DFT results

According to LDA, the (100) TiSiGe surface [Fdd2, No. 43] (3.7 Å thick) has a DOS near E$_F$ (about ±0.2 eV) of 0.656 states/eV per atom.
According to GGA-PBEsol, the (11$\bar{2}$0) rhombohedral molybdenum diboride surface (6.0 Å thick) has a DOS near E$_F$ (about ±0.2 eV) of 0.446 states/eV per atom.
According to GGA-PBE, the (010) surface of TiWAl6 [C2/m] (7.6 Å film) has a DOS near E$_F$ (about ±0.2 eV) of 0.628 states/eV per atom.
At the GGA-PBE level, a two-dimensional (2D) nanosheet of 1T-cobalt ditelluride (thickness 1 layer) shows a DOS near E$_F$ (about ±0.2 eV) of 0.679 states/eV per atom.
At the PBE+D3(BJ) level, Cu$_3$Sn [P6$_3$/mmc, No. 194] shows a DOS near E$_F$ (about ±0.2 eV) of 0.254 states/eV per atom.
According to GGA-PBEsol, the (101) MoNi surface [P4/nmm, No. 129] (10.9 Å thick) has a DOS near E$_F$ (about ±0.2 eV) of 1.251 states/eV per atom.
According to optB88-vdW, AgIn [P3m1] has a DOS near E$_F$ (about ±0.2 eV) of 0.340 states/eV per atom and a mean carrier speed at the Fermi energy of 10.26 10⁵ m/s.
According to LDA, the (101) surface of YTi2Ga4 [I4/mmm] (12.5 Å film) has a DOS near E$_F$ (about ±0.2 eV) of 0.821 states/eV per atom.
At the WC level, a (001) thin film of GaAl$_2$ (~9 Å thick ({111} of the parent cubic lattice)) shows a DOS near E$_F$ (about ±0.2 eV) of 0.442 states/eV per atom.
At the LDA level, the (11$\bar{2}$0) CoPt surface [R$\bar{3}$m, No. 166] (8.0 Å thick) shows a DOS near E$_F$ (about ±0.2 eV) of 1.315 states/eV per atom, a DOS spin polarization near E$_F$ of -61.47 % and a largest local spin magnetic moment μ$_{spin}$ of 1.972 μB.
At the PBE+D3(BJ) level, TaSnTe$_4$ [P2/m, No. 10] shows a DOS near E$_F$ (about ±0.2 eV) of 0.425 states/eV per atom.
According to r²SCAN, TaSnS$_4$ [P2/m, No. 10] has a DOS near E$_F$ (about ±0.2 eV) of 0.411 states/eV per atom.